Calculated properties

RPBE run on threefold-coordinated C adatom in a hollow site, bonded to three Si and carrying a dangling bond, near SiO2 on the polar faces of 4H-SiC (model 3), 0.5 Å into the amorphous SiO2 from interface 1, the Si face, (0001), of 4H-SiC against SiO2, total charge 0, reaction: C• + H2 → C-H + H (remark: one path at one site in one model; no saddle lies above both ends; the same calculation in HSE06 missed its lab check) finished: energy at the top of the minimum-energy path relative to the unreacted neutral dangling bond and isolated H2 = 0.74 eV